Simulation summary

VMoCo2Si2 (P-4m2); GGA-PBEsol (remark: doubtful); density of states within about 0.2 eV of the Fermi energy: 0.967 states/eV per atom
C2 Ta1 Ti1 (Pmmn, #59), +2.4% [100] uniaxial strain, lateral dimensions fixed; r2SCAN meta-GGA; density of states within about 0.2 eV of the Fermi energy: 0.289 states/eV per atom; E(ε) − E(0): 11.04 meV/atom; uniaxial tensile stress (negative in compression): 13.34 GPa
Nb1 V1 (Cmmm, #65), [100], [001] shear strain component = +1.5%; GGA-PBE; density of states within about 0.2 eV of the Fermi energy: 1.601 states/eV per atom; Fermi velocity averaged over the Fermi surface: 3.994 10⁵ m/s; E(ε) − E(0): -0.011 meV/atom; σ_shear: 0.053 GPa
As1 Ba1 P1 Pd2 (P4/mmm, #123), (001) plane strained biaxially by +2%; GGA-PBE (remark: doubtful); density of states within about 0.2 eV of the Fermi energy: 0.341 states/eV per atom